crystal  space group  case  theory  remark  isotropic hyperfine constant a(²⁵Mg) [MHz]  b(²⁵Mg) = (A∥ − a)/2 [MHz]
MgO  Fm-3m  Au on Mg's site, charge +2, spin 1/2, about D4h symmetry, nucleus: Mg with 6 O at 2.04 to 2.11 Å, 4.29 Å from the atom with the most spin, mean of 2 alike  r²SCAN on HSE06 geometries  the isotropic part lacks core polarization  -2.94  -0.73
sapphire (Al₂O₃)  -  Mg incorporated on the Al sublattice paired with F incorporated on the O sublattice, charge -1, spin 1/2, about C1 symmetry, nucleus: Mg with 1 F at 1.94 Å and 5 O at 1.95 to 2.16 Å, part of the defect, 3.49 Å from the atom with the most spin  HSE06 hybrid DFT  this charge is never the stable one; the isotropic part lacks core polarization  -11.3  -0.84